First-principles data

1. Pb<sub>4</sub>GeTe<sub>5</sub> (space group Immm, No. 71): LDA (remark: doubtful: it includes the strain energy of another functional's geometry) enthalpy of formation -0.3 eV/atom
2. barium azide (BaN<sub>6</sub>) (space group P2<sub>1</sub>/m, No. 11): PBEsol+SOC (remark: doubtful: it includes the strain energy of another functional's geometry) enthalpy of formation -0.3 eV/atom; vs lab value: formation enthalpy = -5.3 kcal/mol
3. Sc<sub>6</sub>CoPtCu<sub>4</sub> (space group C2/m, No. 12): HSE06 enthalpy of formation -0.5 eV/atom
4. YPdZn (space group Cmcm, No. 63): WC (remark: doubtful: it includes the strain energy of another functional's geometry) enthalpy of formation -0.7 eV/atom